NbS$_{2}$/1L HfS$_{2}$ junction / r2SCAN+rVV10 with HSE06 band edges (remark: this method failed a lab check: a barrier's change between two contacts, against spectra) / n-type SBH 1.28 eV / p-type SBH 0.769 eV
DyNiAl$_{2}$ (Cmcm) / DFT (r2SCAN) (remark: 4f moments left out) / net magnetic moment μ 0.00 Bohr magnetons per atom